Calculated properties

## substitutional C on an O site with added H near the amorphous HfO2/amorphous InGa3Zn2O8 interface, z = 6.8 Å into amorphous InGa3Zn2O8, with z = 0 at interface 2
HSE06 results
remark: one site in one model; a metastable level; includes a wider rearrangement of the stack; this method missed its lab check
transition level above valence band of amorphous InGa3Zn2O8 (+2/+1): 1.45 eV
transition level above valence band of amorphous InGa3Zn2O8 (0/-1): 1.75 eV

## Sn on Ga's site near the interface of amorphous Al2O3 on amorphous InGa3Zn2O8, 0.7 Å into the amorphous InGa3Zn2O8 from interface 1, at a site bonded to 4 O
HSE06 results
remark: one site in one model; one charge is only metastable; the glass itself may hold the carrier; this method missed its lab check
transition level above valence band of amorphous InGa3Zn2O8 (+1/0): 3.34 eV
transition level below conduction band of amorphous InGa3Zn2O8 (+1/0): -0.48 eV
transition level above valence band of amorphous Al2O3 (+1/0): 3.08 eV
transition level below conduction band of amorphous Al2O3 (+1/0): 2.35 eV